* bare cobalt(0001), reaction EtOH → OEt* + H* (by O-H scission; EtOH = ethanol), lateral cell area: 0.84 nm²: r2SCAN+rVV10 (remark: not checked against measurements) reaction energy before product desorption, relative to the separated reactants -1.70 eV
* Al₂SiO₅ in the amorphous state, reaction Al-O + H2O → Al-OH + H-O of one molecule with one Al-O bond, for one 1.87 Å Al–O linkage taken as typical, its attacked Al having 5 bonds to O and its outgoing O bridging 4 Al at 84°, 123° and 138° to the linkage: r2SCAN on r2SCAN+rVV10 geometries (remark: the same calculation in r2SCAN+rVV10 missed its lab check on reaction energies; a learned potential made the glass; other bonds change too; the search is unsure in glasses with a metal) ΔrE relative to the infinitely separated molecule and glass, negative if exoergic 0.82 eV
* TiN(100) (clean surface), reaction benzaldehyde → C7H5O* + H* (by C-H scission, with the H going to the surface's N), lateral cell area: 1.16 nm²: optB88-vdW//r2SCAN+rVV10 (remark: not checked against measurements) reaction energy before product desorption, relative to the separated reactants -0.16 eV
* reaction Rh(acac)3* + H* → Rh(acac)2* + Hacac* on Al/Rh-terminated RhAl(110), Hacac: acetylacetone (enol), acac: acetylacetonate: optB88-vdW//rev-vdW-DF2 (remark: this method puts whole depositions too far uphill) reaction energy relative to isolated adsorbed species, without coadsorbate interactions -1.58 eV
* Si₃₂P₄O₇₄ model of phosphosilicate glass with one phosphorus atom per eight silicon atoms, reaction Si-O + HCl → Si-Cl + H-O of one molecule with one Si-O bond, at a typical Si–O–Si linkage of 156°, breaking bond 1.63 Å, target Si bonded to 4 O, leaving O to 2 Si: rev-vdW-DF2 on r2SCAN+rVV10 geometries (remark: the same calculation in r2SCAN+rVV10 missed its lab check on reaction energies; the glass is a bond-switching model) ΔrE relative to the infinitely separated molecule and glass, negative if exoergic 0.89 eV
* cleavage of hydrogen from surface-bound CH₂CH, with C₂H₂ and H both staying adsorbed, on θ-CuAl₂(001) terminated by aluminum: rev-vdW-DF2 (remark: not checked against measurements) reaction energy relative to isolated adsorbed species, without coadsorbate interactions 0.85 eV
* cyclo[CH(O)CHCHCHCHCH]* + O* → cyclo[CCH(O)CHCHCHCH]* + OH* on Ru(10-11): optB88-vdW//rev-vdW-DF2 (remark: not checked against measurements) reaction energy relative to isolated adsorbed species, without coadsorbate interactions 0.68 eV
* surface reaction C5H4(C2H5)* + O* → cyclo[C(CHCH₃)CHCHCHCH]* + OH* on the (110) facet of Mo: optB88-vdW//rev-vdW-DF2 (remark: not checked against measurements) reaction energy relative to isolated adsorbed species, without coadsorbate interactions 0.54 eV
* reaction MoI4* + SiCl3* → MoI3* + SiCl3I* on Si-terminated hexagonal MoSi2(10-11): RPBE//rev-vdW-DF2 (remark: this method puts whole depositions too far uphill; the surface itself rearranges) reaction energy relative to isolated adsorbed species, without coadsorbate interactions 0.05 eV
* Si₃N₄ in the amorphous state, reaction Si-N + H2 → Si-H + H-N of one molecule with one Si-N bond, one scissile bond of 1.79 Å selected for a low-lying transition state, with 4 N around the target Si and 3 Si around the leaving N, whose other bonds are at 108° and 123° to it: PBE0-D3(BJ) on r2SCAN+rVV10 geometries (remark: the same calculation in r2SCAN+rVV10 missed its lab check on reaction energies; a learned potential made the glass) ΔrE relative to the infinitely separated molecule and glass, negative if exoergic -0.27 eV
* COOH(ads) → COH(ads) + O(ads) on the Pt(111) surface: rev-vdW-DF2 (remark: not checked against measurements) reaction energy relative to isolated adsorbed species, without coadsorbate interactions 0.58 eV
* Al(111) with 0.9 I per nm² on its terrace, etch step *AlI + *I → AlI2(g) (the Al is an adatom, and takes I from the terrace), 1.10 nm² cell: r2SCAN+rVV10 (remark: not checked against measurements) energy of reaction to the adsorbed products, desorption energy not included -0.29 eV
* hydroxylated anatase TiO₂(001), OH_t density = 4.7 nm⁻² (t = terminal), reaction O-H* + SiCl4 → O-SiCl3* + HCl (first ligand exchange), 1.28 nm² slab cell: r2SCAN+rVV10 (remark: not checked against measurements) reaction energy ΔE, separated reactants → separated products -0.43 eV, E_rxn with the gaseous product still adsorbed, relative to the separated reactants -0.80 eV, energy needed to release the adsorbed product into the gas phase 0.37 eV
* reaction dmap* + NH3* → Hdmap* + NH2* on Ni(111), Hdmap: 1-dimethylamino-2-propanol, dmap: 1-dimethylamino-2-propoxide: r2SCAN+rVV10//rev-vdW-DF2 (remark: not checked against measurements) reaction energy relative to isolated adsorbed species, without coadsorbate interactions 1.18 eV
* ZrO₂ in the amorphous state, reaction Zr-O + HCl → Zr-Cl + H-O of one molecule with one Zr-O bond, attack on Zr bonded to 7 O, cleaving one typical 2.05 Å bond to O that links 3 Zr, at 98° and 140° to that bond: r2SCAN on r2SCAN+rVV10 geometries (remark: the same calculation in r2SCAN+rVV10 missed its lab check on reaction energies; a learned potential made the glass; other bonds change too; the search is unsure in glasses with a metal; the molecule falls apart with no barrier; the attacked bond doesn't fully break; includes a lasting rearrangement of the glass) ΔrE relative to the infinitely separated molecule and glass, negative if exoergic 1.63 eV
* surface step IrCl₃* + Zn* → IrCl₂* + ZnCl* on the (111) face of iridium: RPBE//rev-vdW-DF2 (remark: this method puts whole depositions too far uphill; a bond is so stretched that an adsorbate may be little more than its pieces) reaction energy relative to isolated adsorbed species, without coadsorbate interactions -0.93 eV
* otherwise hydrogen-covered germanium (001)-(2×1) surface, reaction SiH3* → SiH* + H2(g) (elimination from an adsorbed fragment; the group's H leaves with one of its own H atoms) at the two atoms of one dimer (Ge-SiH3 and Ge-H), 2.56 nm² slab cell: HSE06-D3(BJ)//r2SCAN+rVV10 (remark: not checked against measurements) ΔE_rxn (separated products) 2.02 eV, E_rxn, adsorbed final state, no desorption 1.95 eV, energy needed to release the adsorbed product into the gas phase 0.07 eV
* surface reaction AlFI_ads → AlI_ads + F_ads on IrAl(110), Al/Ir termination: r2SCAN+rVV10//rev-vdW-DF2 (remark: this method puts whole depositions too far uphill) reaction energy relative to isolated adsorbed species, without coadsorbate interactions 1.00 eV
* amorphous HfO₂ with 6.7 OH per 100 Å² of surface, reaction O-H* + HfCp(NMe2)3 → O-Hf(C5H5)(NMe2)2* + HNMe2 (HfCp(NMe2)3 = (cyclopentadienyl)tris(dimethylamido)hafnium) at a full inhibitor layer of pyrrole (bound by pyrrole + OH* → C4H4N* + H2O; 3.3 per nm²), less one molecule per cell,, lateral cell area: 1.19 nm²: HSE06-D3(BJ)//r2SCAN+rVV10 (remark: not checked against measurements; one patch of a glass that a learned potential made; the separated products may be too high) overall reaction energy, separated reactants to separated products -1.36 eV
* the reaction SiH2CH2CHCH2* → CH2CHCH2* + SiH2* on Ni-terminated δ-Ni2Si(100) (axes b < a < c): rev-vdW-DF2 (remark: not checked against measurements) reaction energy relative to isolated adsorbed species, without coadsorbate interactions 0.44 eV
* amorphous Al2O3 with 7.2 OH per nm², carrying the product of Mo(cht)(CO)3 → Mo(cht)(CO)2* + CO, reaction Mo(cht)(CO)2* + H2 → Mo(cht)(CO)(H2)* + CO, lateral cell area: 1.11 nm²: ωB97M-V//r2SCAN+rVV10 (remark: not checked against measurements; one patch of a glass that a learned potential made; the slab has a lower form) reaction energy before product desorption, relative to the separated reactants 0.65 eV, overall reaction energy, separated reactants to separated products 0.90 eV, energy cost of desorbing the volatile by-product 0.26 eV
* amorphous SiO₂ with 4.1 OH per 100 Å² of surface, reaction O-H* + HfCpCl3 → O-Hf(C5H5)Cl2* + HCl (HfCpCl3 = trichloro(cyclopentadienyl)hafnium), lateral cell area: 1.45 nm²: optB88-vdW//r2SCAN+rVV10 (remark: not checked against measurements; one patch of a glass that a learned potential made; the slab has a lower form) reaction energy before product desorption, relative to the separated reactants -0.97 eV, overall reaction energy, separated reactants to separated products -0.58 eV, energy cost of desorbing the volatile by-product 0.39 eV
* clean AlAs (110), reaction Ga (adatom) + Al (top layer) → Ga (top layer) + Al (adatom) (an adatom's exchange into the top layer), 1.36 nm² slab cell: rev-vdW-DF2//r2SCAN+rVV10 (remark: not checked against measurements) ΔrE 0.69 eV
* amorphous organosilicate dielectric (SiCOH) averaging 0.67 methyl groups per silicon atom (simulated as Si₂₇C₁₈O₄₅H₅₄), reaction Si-O + H2O → Si-OH + H-O of one molecule with one Si-O bond, one bond selected for low ETS, r = 1.63 Å, CN(attacked Si) = 4 O, CN(leaving O) = 2 Si, θ(Si–O–Si) = 126°: r2SCAN+rVV10 (remark: this method missed its lab check on reaction energies; the glass is a bond-switching model) ΔrE relative to the infinitely separated molecule and glass, negative if exoergic -0.37 eV
* reaction AlH(CH₃)* → AlH* + CH₃* on Al-terminated γ-TiAl(110): r2SCAN+rVV10//rev-vdW-DF2 (remark: this method puts whole depositions too far uphill; the slab's lower magnetic state isn't used) reaction energy relative to isolated adsorbed species, without coadsorbate interactions 0.49 eV
* CH₃CH(CH₃)O(ads) → CH₃C(CH₃)O(ads) + H(ads) on the Cu(111) surface: rev-vdW-DF2 (remark: not checked against measurements) reaction energy relative to isolated adsorbed species, without coadsorbate interactions 0.55 eV
* *CH₂CN → *CH₂ + *CN on the Si-terminated (10-12) facet of TaSi₂: RPBE//rev-vdW-DF2 (remark: not checked against measurements; the surface itself rearranges) reaction energy relative to isolated adsorbed species, without coadsorbate interactions 0.18 eV
* bare tungsten(110), reaction [C5H4N]* + MoF6 → F* + [C5H4N]MoF5* at a full inhibitor layer of pyridine (bound by pyridine → C5H4N* + ½ H2; 4.7 per nm²), lateral cell area: 1.48 nm²: rev-vdW-DF2//r2SCAN+rVV10 (remark: not checked against measurements) reaction energy before product desorption, relative to the separated reactants -0.56 eV
* the reaction Al(N(CH3)2)(EtCp)* → Al(EtCp)* + N(CH3)2* on Al-terminated RuAl(100): optB88-vdW//rev-vdW-DF2 (remark: this method puts whole depositions too far uphill) reaction energy relative to isolated adsorbed species, without coadsorbate interactions 0.92 eV
* Si(100)-(2×1), with one Cl on each dimer atom, reaction Cl* + SiH3Cl → H* + SiH2Cl2, 1.18 nm² cell: rev-vdW-DF2//r2SCAN+rVV10 (remark: not checked against measurements) reaction energy before product desorption, relative to the separated reactants -0.33 eV, overall reaction energy, separated reactants to separated products -0.07 eV, energy cost of desorbing the volatile by-product 0.26 eV
* reaction cyclo[CH(SiH)CHCHCHCH]* → cyclo[CH(Si)CHCHCHCH]* + H* on Ni/Si-terminated NiSi(010) (axes b < a < c): optB88-vdW//rev-vdW-DF2 (remark: not checked against measurements) reaction energy relative to isolated adsorbed species, without coadsorbate interactions 0.42 eV
* the reaction ScHI2* → ScI2* + H* on Al/Sc-terminated Al3Sc(111): optB88-vdW//rev-vdW-DF2 (remark: this method puts whole depositions too far uphill) reaction energy relative to isolated adsorbed species, without coadsorbate interactions -0.05 eV